Computed values

Task: estimate the PET-OMat-S (machine-learned potential) result for Hg3Zn4Se7 (space group R3) (remark: without LO-TO splitting).
Answer: highest-frequency Γ mode without LO–TO splitting 198 cm-1

Task: estimate the r2SCAN meta-GGA result for PtNiAgAl3 (space group P4mm) (on the lattice of PtNiCuAl3).
Answer: calculated energy band gap 0.00 eV

Q: What does HSE06 hybrid DFT give for Hf2TaTi3N6 (space group R32) (remark: doubtful: it includes the strain energy of another functional's geometry)?
A: The formation energy is -1.61 eV per atom.

Q: What does DFT (PBEsol) give for Sc3In3Ga2N8 (space group P2/m)?
A: The CBM effective mass is 0.20 mₑ.

Task: estimate the HSE06 hybrid DFT result for BeZn3S3Te (space group P3m1).
Answer: CBM effective mass 0.22 mₑ

Task: estimate the AM05 result for Zr2Al (space group I4/mcm).
Answer: N(E) within ~0.2 eV of EF 1.121 states/eV per atom

Q: What does optB86b-vdW give for Pb2HfTiO6 (space group Imm2) (at 8 GPa)?
A: The calculated minimum vertical band gap is 1.697 eV.

Q: What does r2SCAN+D3(BJ) give for molybdenum mononitride (space group P63/mmc)?
A: The N(E) within ~0.2 eV of EF is 0.350 states/eV per atom.

Q: What does DFT (PBEsol) give for YNi2 (space group Fd-3m) (on the lattice of CmNi2)?
A: The N(E) within ~0.2 eV of EF is 0.518 states/eV per atom and the maximum atom-resolved spin moment is 0.000 μ_B.

Task: estimate the HSE06 hybrid DFT result for Mg2ScPb (space group P4/mmm) (on the lattice of Mg2ScSn) (remark: without LO-TO splitting).
Answer: highest-frequency Γ mode without LO–TO splitting 272 cm-1

Q: What does DFT-LDA give for CaGeSeO6 (space group P312) (remark: doubtful)?
A: The hole effective mass mh* harmonically averaged over directions is 5.605 mₑ.

Q: What does WC give for Cu3VS3Se (space group R3m) (-0.75% uniaxial strain along [11-20])?
A: The energy difference ΔE with respect to the unstrained lattice is 0.186 meV atom⁻¹ and the σ_uniaxial (tensile > 0) is -0.397 GPa.